compound; space group; method; energy of formation [eV per atom]
Y3As2Te; C2/m; r2SCAN meta-GGA; -1.78